Calculated properties

Q: What does r²SCAN give for Zr$_{2}$Co$_{3}$Ni (R$\bar{3}$m, no. 166)?
A: The magnetic moment per atom is 0.55 μ_B/atom.

Task: estimate the PBEsol result for Heusler ThAu$_{2}$In.
Answer: magnetic moment per atom 0.00 μ_B/atom